Simulation summary

PBEsol on HSE06 geometries gives Si on Hf's site next to W on Hf's site in monoclinic HfO2 [P21/c] (charge -1, spin 1/2, about C1 symmetry, nucleus: O with 2 Hf at 2.03 to 2.09 Å and 1 W at 2.09 Å, 2.09 Å from the atom with the most spin) (remark: may be spin-contaminated) an isotropic ¹⁷O hyperfine constant A_iso of 6.48 MHz, an A_dip(¹⁷O) (A∥ = A_iso + 2A_dip) of -5.07 MHz, a ¹⁷O C_Q of -2.21 MHz and an atomic spin population (Voronoi partitioning) of 0.084 electrons.

r²SCAN+rVV10 predicts that the band of the bend of OH bonded to Si (the highest in wavenumber of 3 such; one mode per cell) at the reacting site after the step O-H* + SiH3(NiPr2) → O-SiH3* + HNiPr2 on amorphous SiO2 with 4.1 OH per nm² (1.5 nm² cell) (remark: not checked against measurements; one small patch, and a learned potential made the glass; the product may have lower forms) has an out-of-plane IR intensity per cell of 26 km/mol.